Computed values

Calculations on VCr2BO6 (space group Pna2_1, no. 33) (element: B) with r2SCAN, with a core hole yield an average B 1s binding energy (core-hole method) of 191.75 eV and a largest B 1s core-level shift between any two sites of 0.00 eV.